crystal, symmetry, system, theory, result
Sc₂WC₂N, "P6₃/mmc, No. 194", -, r²SCAN, V/N 11.1 Å³/atom
SmBiAl2Mo2O12, P21, -, r²SCAN, crystallographic density D_x 6.44 g/cm^3; decomposition energy ΔE_d (compound minus competing phases) 45 meV/atom
GaSi2PO2N4, P1, temperature: 300, Boltzmann equation in r2SCAN, "isotropic average of the lattice thermal conductivity tensor at 300 K (Boltzmann transport, r2SCAN meta-GGA) 41.30 W/(m K); lattice thermal conductivity along the least conductive direction at 300 K (r2SCAN) 34.9 W/(m K); lattice thermal conductivity anisotropy ratio κ_max/κ_min at 300 K (BTE, r2SCAN) 1.31; ⟨Γ/ω⟩ (phonon BTE, r2SCAN, 300 K) 0.56 %; proportion of κ_L due to wave-like phonon tunnelling at 300 K (Boltzmann equation, r2SCAN) 0.27 %"
ZnSeS, P213, -, r²SCAN, crystallographic density D_x 5.09 g/cm^3; decomposition energy ΔE_d (compound minus competing phases) 200 meV/atom; cohesive energy 2.77 eV per atom
MnHg₂In₄Sn₂ intermetallic, "P2/m, No. 10", -, r²SCAN, V/N 25.3 Å³/atom
silver bismuth oxide (AgBiO₂), "Aem2, No. 39", (110)-oriented surface, r2SCAN+rVV10, surface energy per unit area 0.86 J/m²
Cs4TlZr7Ti4Nb7O42, P1, -, r2SCANh, "computed smallest direct band-gap energy E_g,dir 4.66 eV"
Sn₅TeS₄, "Cmc2₁, No. 36", -, strained cells' stresses (r2SCAN), longitudinal modulus M passed to AMSET 40 GPa
Pb₂NiTeO₆(1̄11), "C2/m, No. 12", -, r²SCAN, surface energy per unit area 0.72 J/m²
Ca₃Mg₂Al₄Si₄P₂, "C2/m, No. 12", "gap: HSE06, wavelength: 365, period: 100, width: 30, height: 150", "r2SCAN with the gap of HSE06, with independent particles", 365 nm refractive index (RI) of the film 4.01; extinction coefficient k of the film at 365 nm 2.50
nickel copper germanide (Ni₃CuGe₆), "I4/mmm, No. 139", "(100)-oriented surface, spin-restricted", r²SCAN, surface energy per unit area 0.70 J/m²
Ca₈Mg₂NiPt intermetallic, "P422, No. 89", -, r²SCAN, formation energy from the elements -0.17 eV per atom
MgSc3CrZr3N8, P2/m, -, r²SCAN, width of the transparency window above the lowest plasmon 0.00 eV; photon-energy span of the hyperbolic band 0.23 eV; CIELAB chroma C*_ab 12; lightness index L* 50; a* (redness/greenness) -3; colour coordinate b* -11
copper iridium oxide (CuIrO₂), "P6₃/mmc, No. 194", "temperature: 300, grain: 50, mass of: Ir, mass: 103.0", "Boltzmann equation in PET-MAD, on a structure that the potential relaxed and DFT didn't, with Ir's mass set to 103", "coherence fraction κ_C/κ_L at 300 K (MLIP, BTE, one element's mass changed) 0.66 %; relative contribution of four-phonon processes to the scattering of heat-carrying modes at 300 K, from the Boltzmann transport equation with a machine-learned potential and one element's atomic mass modified 11.2 %; Λ_50 at 300 K (phonon BTE, MLIP, mass of one element changed) 40.3 nm; κ_lat(300 K) along the a axis from the BTE with MLIP force constants and mass substitution on one element 28.69 W/(m K); MLIP-based phonon thermal conductivity in the b direction at 300 K from Boltzmann transport theory with one element's mass artificially altered 28.69 W/(m K); phonon thermal conductivity in the c direction at 300 K from the Boltzmann transport equation using a machine-learned interatomic potential, with one element's mass altered 25.25 W/(m K)"
ThB4, P4/mbm, element: Th, "r2SCAN, harmonic", "frequency of the lowest-lying optic mode at the Brillouin-zone centre (r²SCAN, imaginary taken as negative) 96 1/cm; r2SCAN wavenumber of the highest optical mode at Γ excluding the non-analytical term 1117 1/cm; DFT (r2SCAN) frequency of the lowest-lying period-doubling lattice mode (imaginary taken as negative) 82 1/cm; wavenumber of the largest imaginary mode at the r²SCAN level (written as negative, 0 if absent) 0 1/cm; phonon cutoff frequency from r2SCAN 1117 1/cm; mode-averaged phonon frequency ω_avg from the r2SCAN meta-GGA 521 1/cm"
Bi13As2, C2/m, -, r2SCAN+rVV10, formation energy from the elements 0.06 eV per atom